Calculated properties

With r2SCAN, we obtain for Ca2Ge3O8 (C2/m, #12) a lowest zone-center optical phonon frequency (negative if imaginary) of 131.4 cm-1, a direction-averaged optical dielectric constant of 3.401 and a n_avg (long-wavelength limit, mean over directions) of 1.844.